Simulation summary

quartz (silica) (P3221, #154), Sn-Na pair (Sn_{Si}–Na_{i}), charge 0, spin 1/2, about C1 symmetry, nucleus: O with 1 Si at 1.59 Å, 1 Sn at 2.03 Å and 1 Na at 2.19 Å, 2.03 Å from the atom with the most spin by HSE06 hybrid DFT => isotropic ¹⁷O hyperfine coupling a -23.2 MHz, axial ¹⁷O hyperfine coupling b (A∥ = a + 2b) -4.34 MHz, quadrupole coupling eQVzz/h of ¹⁷O -5.10 MHz, field-gradient asymmetry η 0.36, net spin on the atom (in its Voronoi cell) 0.026 electrons, net s spin on the atom (in its PAW sphere) 0.003 electrons
monoclinic zirconia, N-Si pair (N_{O}–Si_{Zr}), charge +2, spin 1/2, on the O site with 3 Zr at a mean 2.09 Å, about C1 symmetry, nucleus: O with 3 Zr at 2.05 to 2.15 Å, 2.69 Å from the atom with the most spin by DD-PBE0 on HSE06 geometries => isotropic ¹⁷O hyperfine coupling a -2.89 MHz, axial ¹⁷O hyperfine coupling b (A∥ = a + 2b) -2.04 MHz, net spin on the atom (in its Voronoi cell) 0.011 electrons